Computed values

DFT-PBEsol run on RbAu3Si (R3m), (11-20) surface, 6.8 Å film finished: E_vac − E_CBM = 3.56 eV